First-principles data

With r2SCAN, we obtain for ordered Sr$_{0.5}$Ca$_{0.5}$Os$_{2}$As$_{2}$ (P4/mmm) (without spin polarization) an atomic volume of 19 Å^3/atom.